{"formula": "W16AgAu", "sg": "C2/m", "xc": "DFT-r2SCAN", "formation enthalpy [eV atom⁻¹]": 0.28}
{"formula": "Li2MgI4", "sg": "Imma", "xc": "DFT-r2SCAN", "formation enthalpy [eV atom⁻¹]": -1.40}
{"formula": "AgNaZnSiTe4", "sg": "I-4", "xc": "DFT-HSE06", "formation enthalpy [eV atom⁻¹]": -0.39}
{"formula": "MgLaNi2Al2", "sg": "P-3m1", "xc": "LAK", "remark": "doubtful: it includes the strain energy of another functional's geometry", "formation enthalpy [eV atom⁻¹]": -0.39}
{"formula": "Hf3VC3N", "sg": "R3m", "xc": "PET-MAD-S 1.6 (machine-learned potential)", "formation enthalpy [eV atom⁻¹]": -1.22}
{"formula": "InGa2BSb4", "sg": "P-4m2", "xc": "MS-PBEl", "remark": "doubtful: it includes the strain energy of another functional's geometry", "formation enthalpy [eV atom⁻¹]": 0.13}
{"formula": "Rb2CaSnTe4", "sg": "I-42m", "xc": "PET-OMAD-S+D3(BJ) (machine-learned potential)", "formation enthalpy [eV atom⁻¹]": -0.90}
{"formula": "La6Co2Pd", "sg": "P-31m", "xc": "SevenNet-0 (machine-learned potential)", "remark": "doubtful: it relaxed to a cell whose proportions differ from the given one's by over 8%", "formation enthalpy [eV atom⁻¹]": -0.20}
{"formula": "PuAl2", "sg": "Cmmm", "experiment": "PuAl2 (Fd-3m): formation enthalpy -141.9 kJ/mol, or -0.4902 eV/atom", "xc": "DFT-r2SCAN", "formation enthalpy [eV atom⁻¹]": -0.43}
{"formula": "In2GaP2As", "sg": "Imm2", "xc": "PET-OMat-S (machine-learned potential)", "formation enthalpy [eV atom⁻¹]": -0.26}
{"formula": "YTaN2O", "sg": "Fmmm", "xc": "RPA@r2SCAN", "remark": "doubtful: it includes the strain energy of another functional's geometry", "formation enthalpy [eV atom⁻¹]": -2.03}
{"formula": "BaCuAsF", "sg": "P4/nmm", "xc": "DFT-r2SCAN", "formation enthalpy [eV atom⁻¹]": -1.95}
{"formula": "BaSr2FeO5", "sg": "Immm", "case": "spins ferromagnetic", "xc": "DFT-PBEsol", "formation enthalpy [eV atom⁻¹]": -2.41}
{"formula": "TiCoFe4", "sg": "F-43m", "xc": "PET-OMat-S (machine-learned potential)", "formation enthalpy [eV atom⁻¹]": -0.10}
{"formula": "TaHf2Cr4Mo", "sg": "Pmmm", "xc": "DFT-PBEsol", "formation enthalpy [eV atom⁻¹]": 0.29}
{"formula": "Bi2Te3", "sg": "C2/m", "experiment": "Bi2Te3 (R-3m): formation enthalpy -78.24 kJ/mol (298 K)", "xc": "PBEsol+D3(BJ)", "formation enthalpy [eV atom⁻¹]": -0.18}